compound	space group	system	functional	remark	result
4H-SiC	#186	Ni substituting for Si, at the h site of Si, total magnetic moment 3 μ_B for q = -1 and 2 μ_B for q = -2	HSE	from an extrapolated curve; such barriers missed their lab check, and real ones can be far lower	classical barrier for electron capture at charge state -1 (configuration-coordinate diagram) 0.27 eV
Si	-	Bi substitutional, net magnetization 0 μB (q = +1), 1 μB (q = 0)	HISS	depends on the cell's size; such barriers missed their lab check, and real ones can be far lower	classical barrier for electron capture at charge state +1 (configuration-coordinate diagram) 0.00 eV; Marcus barrier for electron capture in charge state +1 0.00 eV
low quartz (SiO2)	-	interstitial Si, M_tot = 0 μ_B at q = +4, M_tot = 1 μ_B at q = +3, metastable state at q = +3	DD-r2SCAN	one charge is never the lowest (negative U); an unsure charge correction; the carrier changes its orbital on the way; one vibration describes it poorly; such barriers missed their lab check, and real ones can be far lower	classical hole-capture energy barrier from the crossing of the configuration-coordinate curves, initial charge +3 0.17 eV
Ga1 N1	-	Pd substituting for Ga, net magnetization 2 μB (q = -1), 1 μB (q = -2)	r²SCAN	one charge would lose its carrier to a band; the carrier changes its orbital on the way; such barriers missed their lab check, and real ones can be far lower	classical barrier for electron capture at charge state -1 (configuration-coordinate diagram) 0.26 eV; Marcus barrier for electron capture in charge state -1 0.24 eV; hole capture barrier from Marcus theory (initial charge state -2) 1.78 eV
C	#227	Ni substitutional, net magnetization 3 μB (q = -1), 2 μB (q = -2)	r²SCAN	the carrier changes its orbital on the way; from an extrapolated curve; such barriers missed their lab check, and real ones can be far lower	classical barrier for electron capture at charge state -1 (configuration-coordinate diagram) 0.01 eV
beta-Si3N4	-	interstitial Si, M_tot = 1 μ_B at q = +3, M_tot = 0 μ_B at q = +2, metastable state at q = +2	HSE	such barriers missed their lab check, and real ones can be far lower	classical hole-capture energy barrier from the crossing of the configuration-coordinate curves, initial charge +2 0.17 eV; hole capture barrier from Marcus theory (initial charge state +2) 0.17 eV
Ga1 In1 O4 Zn1	#10	H–O defect pair (H_i–O_i), ordered cation arrangement, net magnetization 1 μB (q = +2), 0 μB (q = +1), local-minimum rather than ground-state structure for q = +1	r²SCAN	the pair isn't bound at some charges; one vibration describes it poorly; one charge would lose its carrier to a band; such barriers missed their lab check, and real ones can be far lower	classical barrier for electron capture at charge state +2 (configuration-coordinate diagram) 0.51 eV
β-Ga2O3	C2/m	Mn on Ga's site, on the Ga site with 6 O neighbours at a mean 2.00 Å, net spin 3 μB at charge +1 and 4 μB at charge 0	HSE	the host also self-traps holes; such barriers missed their lab check, and real ones can be far lower	classical hole-capture energy barrier from the crossing of the configuration-coordinate curves, initial charge 0 0.19 eV; hole capture barrier from Marcus theory (initial charge state 0) 0.13 eV
baddeleyite (ZrO2)	-	Ge substituting for Zr, net magnetization 1 μB (q = -1), 0 μB (q = -2)	HISS	one charge is never the lowest (negative U); such barriers missed their lab check, and real ones can be far lower	classical barrier for electron capture at charge state -1 (configuration-coordinate diagram) 0.13 eV; Marcus barrier for electron capture in charge state -1 0.10 eV
monoclinic HfO2	#14	Pd substituting for Hf, net magnetization 1 μB (q = +1), 0 μB (q = 0)	HSE	the host also self-traps holes; from an extrapolated curve; such barriers missed their lab check, and real ones can be far lower	classical hole-capture energy barrier from the crossing of the configuration-coordinate curves, initial charge 0 0.06 eV; hole capture barrier from Marcus theory (initial charge state 0) 0.06 eV
Hf1 O4 Si1	#141	Hf vacancy defect, net magnetization 0 μB (q = 0), 1 μB (q = -1)	r²SCAN	one charge is never the lowest (negative U); the carrier changes its orbital on the way; one vibration describes it poorly; from an extrapolated curve; such barriers missed their lab check, and real ones can be far lower	classical hole-capture energy barrier from the crossing of the configuration-coordinate curves, initial charge -1 0.10 eV
alpha-Al2O3	-	Ca substituting for Al, net magnetization 3 μB (q = +2), 2 μB (q = +1)	r²SCAN	the spin is unsure; one charge would lose its carrier to a band; such barriers missed their lab check, and real ones can be far lower	classical hole-capture energy barrier from the crossing of the configuration-coordinate curves, initial charge +1 0.31 eV
O1 Zn1	-	Mn substituting for Zn, net magnetization 4 μB (q = +1), 5 μB (q = 0)	DD-r2SCAN	the carrier changes its orbital on the way; such barriers missed their lab check, and real ones can be far lower	classical barrier for electron capture at charge state +1 (configuration-coordinate diagram) 0.10 eV; Marcus barrier for electron capture in charge state +1 0.14 eV; hole capture barrier from Marcus theory (initial charge state 0) 0.01 eV
CuAu-I ordered InGaAs2	P-4m2	Ir on Ga's site, net spin 1 μB at charge +1 and 2 μB at charge 0	HSE	the spin is unsure; from an extrapolated curve; such barriers missed their lab check, and real ones can be far lower	classical hole-capture energy barrier from the crossing of the configuration-coordinate curves, initial charge 0 0.11 eV
Ge	-	vacancy–H defect pair (Vac_Ge–H_i), net magnetization 1 μB (q = -2), 0 μB (q = -3)	DD-r2SCAN	less sure for a partly filled level; from an extrapolated curve; such barriers missed their lab check, and real ones can be far lower	classical barrier for electron capture at charge state -2 (configuration-coordinate diagram) 0.02 eV; classical hole-capture energy barrier from the crossing of the configuration-coordinate curves, initial charge -3 2.00 eV
Hf1 O4 Zr1	#7	Zr vacancy defect, net magnetization 0 μB (q = 0), 1 μB (q = -1)	DD-r2SCAN	the same atoms are lower as another defect; a lower electronic state was found; one vibration describes it poorly; the carrier changes its orbital on the way; the host also self-traps holes; such barriers missed their lab check, and real ones can be far lower	classical hole-capture energy barrier from the crossing of the configuration-coordinate curves, initial charge -1 0.35 eV; hole capture barrier from Marcus theory (initial charge state -1) 0.20 eV